Simulation summary

[optB88-vdW//rev-vdW-DF2] the reaction SiF4* → SiF3* + F* on Ru/Si-terminated CsCl-type RuSi(110) precovered with 14.4 Si per nm², 0.97 nm² cell (remark: the same calculation in rev-vdW-DF2 missed its lab check on clean surfaces' barriers): transition-state energy relative to the adsorbed reactant = 0.96 eV, transition-state level on the energy profile, with the gas-phase reactant as zero = 0.66 eV, TS energy shift, covered minus clean surface, gas-referenced = 0.04 eV
[r²SCAN + defect scattering theory] PtSi [Pnma], N at a vacancy of Pt near Pt on Si's site (remark: not checked against measurements; the crystal distorts easily, so it may depend on the cell; may depend on the cell's size): orientationally averaged specific residual resistivity (dilute limit) = 59.2 μΩ cm per at.%
[r²SCAN molecular dynamics] initially clean Al(100) surface with F at a coverage of 3.1 × 10¹⁴ cm⁻², recoil ejection of AlF from the surface, AlF with its shared ligands kicked outward normal to the surface, its Al bonded to 7 surface Al atoms and its F atoms making 1 bonds to surface Al, Al 3.82 Å under the uppermost atom, 1.27 nm², 0 K, one run at 5.907 eV recoil, fragment being the kicked atoms carrying any ligands that held on, minus any that split away: normal kinetic energy of the departing fragment at 155.12 fs = 0.33 eV, normal kinetic energy of the departing fragment at 194.35 fs = 0.48 eV, normal kinetic energy of the departing fragment at 249.92 fs = 0.09 eV, normal kinetic energy of the departing fragment at 312 fs = 0.44 eV, normal kinetic energy of the departing fragment at 347.32 fs = 0.18 eV
[optB88-vdW//rev-vdW-DF2] reaction Al(N(CH3)2)2(iPr-amd)* → Al(N(CH3)2)2* + iPr-amd* on Al-terminated Ni2Al3(10-11), iPr-amd: N,N'-diisopropylacetamidinate (remark: the same calculation in rev-vdW-DF2 missed its lab check): transition-state energy relative to the adsorbed reactant = 1.24 eV, transition-state level on the energy profile, with the gas-phase reactant as zero = -1.37 eV
[LAK on r²SCAN geometries] amorphous indium-gallium oxide (1:1 In:Ga), O atom (bonded to 2 In and 2 Ga; to 1 In and 2 Ga without the defect; 3.07 Å from the defect) at an O vacancy (charge 0; the missing O was bonded to 2 In and 1 Ga; nearest metals Ga at 1.6 Å, In at 2.0 Å, In at 2.3 Å, In at 3.6 Å and In at 3.7 Å) (remark: such values missed their lab check; a learned potential made the glass): C_Q (e²qQ/h) of ¹⁷O = 3.63 MHz
[all-electron r²SCAN ΔSCF on r²SCAN+rVV10 geometries] gaseous tetrafluorooxotungsten (WOF4), O atom (bonded to W), isolated molecule (remark: its lab check passed, but lacked some of these elements): O 1s XPS peak shift in binding energy, referenced to O with 2 bonded H neighbours in H2O vapour = -0.24 eV
[binary-encounter-Bethe (BEB) theory on G0W0 levels//ωB97X-D3(BJ)] gaseous Si(iPr)3, name: triisopropylsilicon (remark: this method missed its lab check): maximum total electron-impact ionization cross section = 31.3 Å²
[r²SCAN ΔSCF] amorphous 3:1:1 indium-gallium-zinc oxide, Ga atom (neighbours O at 1.80, 1.82, 1.82 and 1.92 Å; nearest metal In at 2.95 Å), defect-free, melt-quenched sample 7 (remark: not checked against measurements; a learned potential made the glass): Ga 2p core-level binding energy shift relative to the Ga average in the defect-free film = 0.20 eV
[rev-vdW-DF2] surface reaction CH3CHCH2(ads) → CH2CHCH2(ads) + H(ads) on Al/Co-terminated CoAl(110) initially covered with AlCl at 6.6 per nm², A = 0.91 nm² (remark: not checked against measurements; an adsorbed state may be short-lived): surface reaction energy ΔE, each adsorbate in its own cell = 0.45 eV
[HSE06 on r²SCAN+rVV10 geometries] polar Pca2₁ phase of HfO2 with 6.25 cat.% Lu and compensating vacancies on 1.56% of O sites, (111) thin film, in-plane biaxial strain 0%, one Hf30Lu2O63 quasirandom supercell, homogeneous ferroelectric switching along the Pbcm path in which O²⁻ penetrates the cation planes: calculated energy gap (at the transition state) = 4.80 eV
[DD-RSH-CAM] InAl3P4 [P-43m], Ni on the In site, chemically ordered alloy (remark: this method missed its lab check on levels): emission FWHM at 300 K for electron capture in charge state 0 = 0.25 eV
[r²SCAN+rVV10] hydroxylated alpha-Al2O3 (0001) carrying 15.3 × 10¹⁴ bridging OH/cm², band of the rock of CH3 bonded to Si (mixed with the bend of OH bonded to two Al; the 2nd highest in wavenumber of 3 such; 2 modes per cell) at the reacting site after the step O-H* + O-SiMe2(NMe2)* → (O)2SiMe2* + HNMe2 (earlier: SiMe2(NMe2)2 binds at O-H and loses NMe2 as HNMe2), simulation cell of 1.4 nm² (remark: such values missed their lab check in r2SCAN+rVV10; the product may have lower forms): ν̃_harm of the band's lowest-wavenumber component = 787 cm-1, upper end of the band's harmonic frequency range = 808 cm-1, harmonic vibrational frequency for an electric field normal to the surface = 789 cm-1, harmonic wavenumber ν̃ probed by an in-plane electric field = 803 cm-1
[r²SCAN-D4/SMD//B3LYP-D4 with no outer waters] the aqueous conversion of [Fe(C7H4O3)(H2O)4]⁺ (octahedral, sextet, ligand bound by 1 carboxyl O and 1 phenolic O) to [Fe(C7H5O3)(OH)(H2O)3]⁺ (octahedral, sextet, ligand bound by 1 carboxyl O and 1 phenolic O, protonated at carboxyl O), balanced by liquid water; ligand, in any protonation state: salicylate (remark: not checked against measurements): standard Gibbs free energy change at 25 °C = 21.6 kJ mol⁻¹
[harmonic transition-state theory on r²SCAN+rVV10//rev-vdW-DF2] the reaction Si3H8* → SiH3SiH2* + SiH3* on Si-terminated tetragonal MoSi2(112) precovered with 5.6 I per nm², 1.24 nm² cell (remark: the same calculation in rev-vdW-DF2 missed its lab check on clean surfaces' barriers; the surface itself rearranges; the layer rearranges into a higher form than its reference, and a lower one may exist; the barrier may be far too high, as the path may not begin at the reactant's lowest pose; the search may have missed a lower arrangement of the layer; only an estimate, as no saddle converged): log10 of the reverse rate constant in s⁻¹ at 300 °C, per site at unit coverages = -12.1
[r²SCAN on HSE06 geometries] aluminium nitride (AlN), Sb on the N site, charge +3, spin 3/2, about C3v symmetry, nucleus: Sb with 4 Al at 2.54 to 2.55 Å, part of the defect and with the most spin (remark: the ground state is unsure): e²qQ/h for ¹²¹Sb = 75.7 MHz, Voronoi atomic spin population ρ = 1.279 electrons
[harmonic transition-state theory on r²SCAN+rVV10//rev-vdW-DF2] surface reaction IrCl(CO)3_ads → IrCl(CO)2_ads + CO_ads on Ir(111) with a B precoverage of 21.3 × 10¹⁴ atoms/cm², A = 1.03 nm² (remark: the same calculation in rev-vdW-DF2 missed its lab check on clean surfaces' barriers; the barrier may be too high, as the path starts above the reactants' lowest state; the search may have missed a lower arrangement of the layer; may be too fast, as any rise to the separated fragments isn't counted): log10 of the reactive uptake coefficient per gas-surface collision at T = 300 °C = 0.0
[harmonic transition-state theory on RPBE//rev-vdW-DF2] reaction Rh(CH2CHCHCH2)(Cp)* + O* → Rh(CH2CHCCH2)(Cp)* + OH* on Rh(111) (remark: an adsorbate's ring lies on the surface, and has nearly left its metal): log10 of the forward reaction rate per site in s⁻¹ at unit coverages and 200 °C = -4.8, log10 of the forward reaction rate per site in s⁻¹ at unit coverages and 300 °C = -1.8, log10 of the forward reaction rate per site in s⁻¹ at unit coverages and 400 °C = 0.3
[ωB97X-D3(BJ)] gas-phase oxidative-addition pathway from PtCl2(CO) + H2S to PtH(SH)Cl2(CO) (remark: a species has a lower, rearranged form): d(S–H) of the broken bond in the product = 2.72 Å, MBO of the broken S–H bond in the product = 0.11, new Pt–S bond length in the product = 2.25 Å, product Mayer bond order for the newly created Pt–S bond = 1.00, new Pt–H bond length in the product = 1.51 Å, product Mayer bond order for the newly created Pt–H bond = 0.88
[PBEsol (partly with r²SCAN force constants) + T-matrix] 4H-carborundum [P6_3mc], vanadium on the Si site, 4H, Si(k) site, q = +1 (remark: not checked against measurements; the defect's scattering is probably a little low; a charged defect's resonance can depend on the cell's size; from a small supercell, whose images affect the defect strongly): first (lowest) phonon-scattering resonance frequency, from phase shifts, whether sharp or broad = 6.5 THz
[TASK on r²SCAN+rVV10 geometries] HfS2(P-3m1):Br_S 5.56%, 1.7×10²¹ cm⁻³, layered bulk crystal, periodic neutral dopants, pristine r2SCAN+rVV10 cell, no SOC (remark: not checked against measurements): band velocity renormalization v/v_undoped at the Fermi surface (corrected for Brillouin-zone folding) = 0.95, unfolded spectral weight at the Fermi level = 95 %, fraction of the band's weight on bromine at the Fermi surface = 0.7 %, projection of the pristine host band onto the atom the dopant replaces, at the Fermi surface = 1.4 %
[BEEF-vdW on rev-vdW-DF2 geometries] pristine (0001) facet of Ti, ordered monolayer of the phosphonic acid C10H6F17O3P (R-PO(OH)2 → RPO3H* + ½ H2, R = 1H,1H,2H,2H-perfluorodecyl), 2.25 molecules/nm², 1 per cell (remark: not checked against measurements; r2SCAN+rVV10's magnetism here may be an artefact; without spin, though the layer may be magnetic): reaction energy per molecule relative to the uncoated surface and gas-phase molecules (negative = favorable) = -4.49 eV
[r²SCAN+rVV10] ZrO2 with an amorphous structure, one triplet O2 molecule, at rest in the deepest energy well of a single cell, centered 1.36 Å from the closest atom of the undisturbed matrix, with a closest contact of 2.32 Å between O and Zr (remark: a learned potential made the glass; bonds of the glass change; the search can miss sites where the gas takes an electron or reacts; the gas is partly an ion, which semilocal DFT favours; some of the gas's spin passes to the glass): highest harmonic vibrational wavenumber of the guest in the rigid glass = 1190 cm-1, ω_harm of the guest (2nd highest mode, fixed host) = 470 cm-1, 3rd highest guest harmonic frequency in the frozen-host approximation = 320 cm-1, rigid-host harmonic frequency ω of guest mode 4 (in descending order of frequency) = 270 cm-1, rigid-host harmonic frequency ω of guest mode 5 (in descending order of frequency) = 220 cm-1, rigid-host harmonic frequency ω of guest mode 6 (in descending order of frequency) = 200 cm-1
[one-shot HSE06 on r²SCAN+rVV10 orbitals and geometries] free-standing (-111) slab of monoclinic (P21/c) HfO2 with 6 cation layers, with 2 H2O taken up on each face, doped with 1 Ti for Hf per 44 Å² cell, dopants in the second cation layer (remark: not checked against measurements): solution energy E_sol referenced to rutile-phase TiO2 and monoclinic HfO2 = 0.384 eV per Ti
[harmonic transition-state theory on r²SCAN+rVV10//rev-vdW-DF2] reaction Al(iPr-amd)I* → Al(iPr-amd)* + I* on Al-terminated NiAl(100), iPr-amd: N,N'-diisopropylacetamidinate (remark: the same calculation in rev-vdW-DF2 missed its lab check on barriers; the barrier may be far too high, as the top wasn't joined to the reactant; no saddle, as the path falls straight to the products): decadic logarithm of the forward rate coefficient in s⁻¹ at 200 °C = 7.9, decadic logarithm of the forward rate coefficient in s⁻¹ at 300 °C = 8.7, decadic logarithm of the forward rate coefficient in s⁻¹ at 400 °C = 9.3, log10 of the reverse rate constant in s⁻¹ at 300 °C, per site at unit coverages = 6.1
[r²SCAN+rVV10] one F atom on suspended graphene containing a double vacancy with its 4 rim C atoms replaced by N, at the landing position: harmonic wavenumber ν̃ of the highest-frequency guest mode (rigid membrane) = 525 cm-1, harmonic vib. freq. of the guest (2nd highest, frozen host) = 259 cm-1, harmonic vib. freq. of the guest (3rd highest, fixed host) = 239 cm-1
[PBEsol on rescaled r²SCAN geometries] scandium trialuminide (Al3Sc) [Pm-3m], unsupported (111) film with a thickness of 3.07 nm, made, thickness: 13 atomic layers, adsorbate: O (ordered, top side only), coverage: 3.5 atoms/nm² (remark: this method missed its lab check on elements' work functions): electron work function W, mean of the top and bottom sides = 4.30 eV
[rev-vdW-DF2] bare Ta(110), ordered monolayer of the carboxylic acid C12H22O2 (R-COOH → RCOO* + ½ H2, R = undec-10-enyl), 5.21 molecules per nm², 2 per cell (remark: this kind of calculation missed its lab check; such changes were mostly too negative; a carboxylate has bent over, and binds through its carbon too): work function change upon coating = -0.99 eV
[HSE06 on r²SCAN geometries] Mg-substituted GaSb (F-43m, Ga-site dopant fraction 6.25%, dopant concentration 1.1×10²¹ cm⁻³), periodically repeated neutral impurity, at the pure host's r2SCAN+rVV10 lattice constants, SOC not included (remark: not checked against measurements): Ec(L) − E_CBM in the undoped host = 0.178 eV, shift of the L-point conduction band valley relative to EC after doping = -0.039 eV, conduction valley offset ΔEΔ from the band edge at k/kX = 0.81 in the undoped crystal = 0.527 eV, change in E_valley − Ec on doping for the conduction valley at k = 0.81 ΓX = -0.063 eV
[TASK on r²SCAN+rVV10 geometries] a shorted capacitor of polar (Pca21) ZrO2 (001) between W(110) electrodes, 8 cation planes thick, bcc W strained to fit the film, abrupt single-domain model, polarization counted from cubic fluorite, with 1/2 N added for each outermost cation at its top interface, polarized away from the top interface (remark: not checked against measurements): out-of-plane E-field in the film (negative if depolarizing) = 2.3 MV/cm
[RPBE] rhenium (Re) [P6_3/mmc], under uniaxial tension along [2-1-10], all other stress components relaxed (remark: in r2SCAN the structure is unstable, or nearly so, even before it's strained; the structure may change to another form before the highest stress): true stress at 10% tensile strain = 19.3 GPa, true stress at 12.5% tensile strain = 20.3 GPa, true stress at 14.2% tensile strain = 20.8 GPa, true stress at 15% tensile strain = 20.7 GPa, true stress at 15.6% tensile strain = 20.5 GPa, true stress at 16.2% tensile strain = 19.8 GPa
[a mean-field microkinetic model on r²SCAN+rVV10//rev-vdW-DF2 (worse than guessing on published processes)] thermal ALD of CoSi2 on Co/Si-terminated CoSi2(110) from CoCp(CO)2, then SiH3CH3, doses: 10 Pa for 2 s then 100 Pa for 10 s, with 5 s purges (remark: this model missed its lab check; the precursor already loosens a ligand as it lands; the model has no sink for the precursor's carbon, so any that stays limits growth; no growth of CoSi2, with solid C favoured; that may be false, as this functional puts deposition too far uphill): net number of Co atoms deposited per unit area per cycle at 200 °C = 0.00 atoms/nm², net number of Si atoms deposited per unit area per cycle at 200 °C = 0.00 atoms/nm², net number of Co atoms deposited per unit area per cycle at 300 °C = 0.00 atoms/nm², net number of Si atoms deposited per unit area per cycle at 300 °C = 0.00 atoms/nm², net number of Co atoms deposited per unit area per cycle at 400 °C = 0.00 atoms/nm², net number of Si atoms deposited per unit area per cycle at 400 °C = 0.00 atoms/nm²
[r²SCAN with semicore states] amorphous 1:1:2 indium-gallium-zinc oxide, Zn atom (bonded to 5 O at 2.01 to 2.28 Å), defect-free, melt-quenched sample 8 (remark: such values missed their lab check; a learned potential made the glass): ⁶⁷Zn quadrupole coupling constant (C_Q) = 9.7 MHz